Calculated properties

[r2SCAN] AlNi3Si [C2/m]: volume-specific absorption cross-section σ_abs/V of a small sphere in H₂O (400–700 nm) = 20 μm²/μm³, volume-specific absorption cross-section σ_abs/V of a small sphere in H₂O (700–1350 nm) = 6.5 μm²/μm³
[r2SCAN+U+rVV10] K2Ni(CO3)2·4H2O [P21/c]: mean K Bader volume = 18.9 Å^3, mean Ni Bader volume = 8.9 Å^3, mean H Bader volume = 1.6 Å^3, mean C Bader volume = 3.4 Å^3, mean O Bader volume = 15.9 Å^3
[r2SCAN] AgCa3C [P-1]: atomic volume = 28 Å³ per atom
[r2SCAN+rVV10] NiBaSb2 [Cmcm]: average QTAIM charge of Ba = 1.24 e, average QTAIM charge of Ni = -0.29 e, average QTAIM charge of Sb = -0.47 e